Simulation summary

Calculations on H-terminated Si(111) (one H per top Si atom) with 2.6 H per nm² replaced by F (1.15 nm² cell) with r²SCAN+rVV10 (remark: from a provisional projection) yield a mean ICOHP of the intact back bonds to Si before the modification (surface Si bonded to 1 F of the added atoms) of -5.55 eV and a mean ICOHP of the intact back bonds to Si after the modification (surface Si bonded to 1 F of the added atoms) of -5.69 eV.

Calculations on Ru–TMM bond scission on Ru(10-15) (Ru(TMM)(CO)2* → Ru(CO)2* + TMM*) (tmm: trimethylenemethane) with harmonic transition-state theory on optB88-vdW//rev-vdW-DF2 (remark: the same calculation in rev-vdW-DF2 missed its lab check on barriers; the saddle is mainly another motion than the bond's breaking) yield a log10 of the forward rate constant in s⁻¹ (200 °C) of 10.2, a log10 of the forward rate constant in s⁻¹ (300 °C) of 10.7, a log10 of the forward rate constant in s⁻¹ (400 °C) of 11.1 and a log10 of the backward rate constant in s⁻¹ (300 °C, per site at unit coverages) of 8.8.

With DD-RSH-CAM, we obtain for the point defect Ru_i in GeAsSe [Pnna] (remark: a lower state may be missing; less sure for a partly filled d or f shell; a charge may not be stable; this method missed its lab check) a transition level above valence band (+3/+2) of 0.02 eV, a transition level below conduction band (+3/+2) of 2.46 eV, a transition level above valence band (-2/-3) of 2.44 eV and a transition level below conduction band (-2/-3) of 0.04 eV.

Calculations on the point defect Ru_Ga in zinc-blende gallium(III) phosphide [F-43m] (net spin 0 μB at charge +1 and 1 μB at charge 0) with HISS (remark: such values missed their lab check) yield an emission width at 0 K (electron capture at charge +1) of 0.18 eV and an emission width at 0 K (hole capture at charge 0) of 0.17 eV.

Calculations on the point defect As_i in ferroelectric LN [R3c] with DFT-HSE06 (remark: the guest may have taken a host atom's site) yield a distance from the As atom to its nearest neighbour, O (charge +5) of 1.82 Å and a distance from the As atom to its nearest neighbour, O (charge +3) of 1.85 Å.

With LAK on r²SCAN geometries, we obtain for an In atom (bonded to 6 O at 2.13 to 2.42 Å) in amorphous InGaZnO4 generated with a cooling rate of 270 K/ps (defect-free, quenched sample 4) (remark: such values missed their lab check, which had only other elements; a learned potential made the glass) a quadrupole coupling C_Q of ¹¹⁵In of -172 MHz.

Calculations on the reaction CH2* → CH* + H* on Ir(111) precovered with 7.8 CH per nm² (1.03 nm² cell) with r²SCAN+rVV10//rev-vdW-DF2 (remark: the same calculation in rev-vdW-DF2 missed its lab check on clean surfaces' barriers; the clean surface's value is doubtful) yield an energy of the transition state less that on the clean surface, both relative to the gas of 0.47 eV.

With r²SCAN + Landauer transport, we obtain for the hcp Ru(0001) / I4/mmm Al4Ca(100) junction (listed from the bottom up, matched at 29:4 surface cells, strained by up to 2.2%, each crystal's close-packed rows turned from the last one's by 9°) (remark: this method missed its lab check on sharp joins of pure metals; an idealized interface) a specific resistance of 2.70 fΩ m², a mean electron reflection probability (incident from the lower Ru) of 85.6 %, a mean electron reflection probability (incident from the upper Al4Ca) of 44.1 % and a Landauer conductance per area of 0.2399 ×10¹⁵ S/m².

With HSE06 on r²SCAN geometries, we obtain for phosphorus on the silicon site at the undissociated screw dislocation in silicon carbide [F-43m] (Burgers vector 1/2⟨110⟩, line along ⟨110⟩, core structure: glide set, reconstructed with a double period, one defect per 12.3 Å of line) (remark: the same calculation in r2SCAN missed its lab check in Si) a binding energy to the dislocation (positive if they attract, charge +1) of 0.49 eV.

With r²SCAN+rVV10, we obtain for wz-Al0.67Sc0.33N alloyed with P at an anion fraction of 8.33% (stress-free, one quasi-random Al32Sc16P4N44 cell) an effective coordination number of P of 4.4 and a mean bond length of P of 2.393 Å.

With ωB97M-V//ωB97X-D3(BJ), we obtain for the gas-phase dissociation BCl3(NCMe)⁺ → BCl3⁺ + MeCN (NCMe: acetonitrile) (remark: not checked against measurements) a dissociation energy at 0 K of 2.16 eV.

Calculations on Zn in place of one Cu atom 3.5 Å below the Al-terminated θ-CuAl2(001) surface with r²SCAN+rVV10 on rescaled rev-vdW-DF2 geometries (remark: the same calculation in rev-vdW-DF2 missed its lab check on pure metals) yield a substitution energy (Zn taken from solid Zn, Cu returned to solid Cu) of 0.68 eV.